r2SCAN+rVV10 predicts that Ru3Bi5 [P-1] has an average volume per atom of 28 Å³ per atom.
DFT (r2SCAN) gives BaCr2S5 [Fd-3m] a maximum local moment m_max of 1.93 μ_B, a magnetization of 0.23 T, a modulus of the electron spin polarization P(EF) of 100 % and a ferromagnetic stabilization energy relative to the lowest competing magnetic order of 9 meV per magnetic atom.